DFT results

According to DFT (r2SCAN), K2Cs2OCl2 (space group No. 139) has a mean electron mass of 0.45 electron masses.
At the DFT (r2SCAN) level, FrSr2F5 (space group I4/mmm) shows a mean electron mass of 0.48 electron masses.
At the TASK level, TlCs4I5 (space group No. 79) (remark: doubtful) shows a mean electron mass of 0.72 electron masses.
According to DFT (PBEsol), Al2InP3 (space group No. 44) (at the lattice parameters of InAl2As3) has a mean electron mass of 0.11 electron masses.
According to DFT (r2SCAN), cubic perovskite HgCsF3 ((111) biaxial strain, ε = -3.6%) has a mean electron mass of 0.35 electron masses.
At the vdW-DF3-opt1 level, NbScO4 (space group No. 216) shows a mean electron mass of 1.01 electron masses.
According to DFT (PBEsol), ordered Mg0.5Hg0.5S (space group No. 12) has a mean electron mass of 0.43 electron masses.
At the TASK level, SnCdZnMgSe4 (space group No. 82) shows a mean electron mass of 0.61 electron masses.
At the DFT-LDA level, Zn6HfO8 (space group Fm-3m) shows a mean electron mass of 0.21 electron masses.
According to rMS-RPBEl, Ca3SbIBr2 (space group No. 123) has a mean electron mass of 0.39 electron masses.
According to rSCAN, SnHfS4 (space group No. 30) has a mean electron mass of 0.25 electron masses.
According to r2SCAN-L, ordered AlAs0.4Sb0.6 (space group No. 119) has a mean electron mass of 0.42 electron masses.
At the AM05 level, BTaO4 (space group No. 216) (remark: doubtful) shows a mean electron mass of 6.13 electron masses.
At the r2SCAN+D3(BJ) level, GaSbO4 (space group No. 216) shows a mean electron mass of 0.33 electron masses.
At the BEEF-vdW level, CuAuZnSiSe4 (space group I-4) (remark: doubtful: the gap is so narrow that the bands may be inverted) shows a mean electron mass of 0.04 electron masses.
According to r2SCAN+D3(BJ), ordered Cs1.5Rb0.5CuAs0.5P0.5 (space group No. 6) has a mean electron mass of 0.42 electron masses.
At the optPBE-vdW level, CdNa2GeTe2Se2 (space group No. 5) shows a mean electron mass of 0.12 electron masses.
According to DFT (PBEsol), ordered TiPtGe0.5Si0.5 (space group No. 160) has a mean electron mass of 0.54 electron masses.
At the TASK level, Mg4CsP3 (space group No. 123) (remark: doubtful) shows a mean electron mass of 0.38 electron masses.
According to hybrid DFT (HSE06), HgAg2GeSe2Te2 (space group No. 42) has a mean electron mass of 0.06 electron masses.
According to WC, Ga3BP4 (space group No. 38) (remark: doubtful) has a mean electron mass of 0.40 electron masses.
According to DFT-LDA, WAl2Ba3O9 (space group No. 164) (remark: doubtful) has a mean electron mass of 1.26 electron masses.
According to rVV10, SnZr2S3Se3 (space group P3m1) has a mean electron mass of 0.47 electron masses.
According to MGGAC, TlCdBiCl6 (space group P312) (remark: doubtful) has a mean electron mass of 1.13 electron masses.